DFT results

At the r²SCAN+rVV10 level, C28H20N2O4 in #2 shows a hole effective mass along a of 2.2 m_e. According to DFT-r2SCAN, Na4Sc3NpS8 in R-3m has an ab-plane hole mass of 0.80 m_e. According to r²SCAN+U, MnF3 in P-1 has a m_h* (2° from c) of 0.80 m_e, a hole mass m_h at 4 degrees from [1−10] of 1.8 m_e and a hole mass m_h at 2 degrees from [110] of 3.1 m_e. According to r²SCAN+rVV10, InGa4Te7 in #31 has a hole effective mass along a of 1.6 m_e, a m*_h,b of 2.5 m_e and a hole effective mass along the c axis of 2.8 m_e. At the r²SCAN+U level, Zn2Cr3O8 in P-1 shows a hole effective mass at 6° from the b axis of 1.0 m_e, an effective hole mass along a direction tilted 7° from the normal to the b–c plane of 2.1 m_e and a valence-band hole effective mass at an angle of 24° to the reciprocal axis c* of 9.8 m_e. According to DFT-r2SCAN, K2Zn2TeO6 in #12 has a m*_h,b of 1.5 m_e, an effective mass of holes at 6° to the a-axis of 6.0 m_e and a valence-band hole effective mass at an angle of 6° to the reciprocal axis c* of 38 m_e. According to DFT-r2SCAN, SrY2Si3O10 in P21/m has a m_h* (19° from c) of 3.2 m_e, a m*_h,b of 6.8 m_e and an effective hole mass along a direction tilted 19° from the normal to the b–c plane of 10 m_e. According to r²SCAN+U, Mo2(PO4)3 in #2 has an effective hole mass at 7 degrees from the direction perpendicular to the a–c plane of 28 m_e. At the r²SCAN+rVV10 level, HfGeBr6 in #12 shows a hole mass m_h at 2 degrees from [101] of 0.26 m_e, a m*_h (∥ [10−1]) of 0.63 m_e and a m*_h,b of 3.2 m_e. At the DFT-r2SCAN level, Ac5Ru2O12 in #12 shows a m*_h,b of 0.99 m_e and a m_h* (6° from c) of 39 m_e. At the r²SCAN+rVV10 level, Cs2OsI2Cl4 in #139 shows an ab-plane hole mass of 2.2 m_e and a hole effective mass along the c axis of 2.2 m_e. According to r²SCAN+U, NiCr2O4 in #46 has a hole effective mass along a of 1.9 m_e, a hole effective mass along the c axis of 2.5 m_e and a m*_h,b of 15 m_e. At the r²SCAN+U level, BiMg2CrO6 in #63 shows a hole effective mass along the c axis of 2.0 m_e, a hole effective mass along a of 2.1 m_e and a m*_h,b of 28 m_e. According to r²SCAN+rVV10, Tl3SmSb2Se6 in C2/m has an effective mass of holes at 20° to the a-axis of 0.85 m_e, a m*_h,b of 1.1 m_e and a valence-band hole effective mass at an angle of 20° to the reciprocal axis c* of 1.6 m_e. According to DFT-r2SCAN, Pb2OF2 in #137 has an ab-plane hole mass of 3.9 m_e and a hole effective mass along the c axis of 13 m_e. At the DFT-r2SCAN level, K3MoN3 in #63 shows a hole effective mass along the c axis of 3.1 m_e, a m*_h,b of 5.0 m_e and a hole effective mass along a of 22 m_e. According to DFT-r2SCAN, CaSnO3 in R-3c has an ab-plane hole mass of 2.1 m_e and a hole effective mass along the c axis of 2.9 m_e. According to r²SCAN+U, Gd3Fe4CmO12 in #6 has a m*_h,b of 4.3 m_e, a hole mass m_h at 8 degrees from [101] of 7.0 m_e and a hole mass m_h at 5 degrees from [10−1] of 10 m_e. At the r²SCAN+rVV10 level, RbGdCl4 in #13 shows a hole mass m_h at 18 degrees from [101] of 2.5 m_e, a m*_h,b of 4.2 m_e and a hole mass m_h at 17 degrees from [10−1] of 6.8 m_e. According to r²SCAN+rVV10, CsGdSeS in #186 has an ab-plane hole mass of 0.78 m_e. At the DFT-r2SCAN level, K4BaV6O18 in #161 shows an ab-plane hole mass of 12 m_e and a hole effective mass along the c axis of 17 m_e. According to DFT-r2SCAN, Tl2CdCl2F2 in #139 has an ab-plane hole mass of 0.62 m_e and a hole effective mass along the c axis of 18 m_e. According to r²SCAN+U, V4OF11 in #1 has a hole effective mass at 9° from the b axis of 10 m_e, a hole mass m_h at 29 degrees from [10−1] of 19 m_e and a hole mass m_h at 11 degrees from [1−11] of 35 m_e. According to r²SCAN+rVV10, C4H10O6Zn in #15 has a m*_h,b of 8.8 m_e and a m_h* (2° from c) of 17 m_e.